First-principles data

compound & symmetry & functional & volume [Å³ per atom] \\
\hline
Sc3ReC4 & Immm & r²SCAN & 11.6 \\
CsAlTiO4 & F-43m & HSE06 & 19.6 \\
Dy₂Rh₃Si & No. 166 & PBE & 17.4 \\
Na₂ZnS₂ & No. 122 & r2SCAN+rVV10 & 19.9 \\
Ra₁₁VO₁₃ & No. 123 & r2SCAN+U & 21.5 \\
BaU₂TiN₅ & No. 71 & r²SCAN & 14.3 \\
HgSeS₂ & No. 15 & r²SCAN & 25.6 \\
GdO(NO₃) & No. 39 & r2SCAN+rVV10 & 12.3 \\